According to r2SCAN, the (001) surface of PtNi2 (space group Immm) (15.5 Å film) has a workfunction of 4.36 eV. According to PBE, a sheet of RuFeCl6 (space group R3) (1 layer) (remark: doubtful) has a workfunction of 6.26 eV.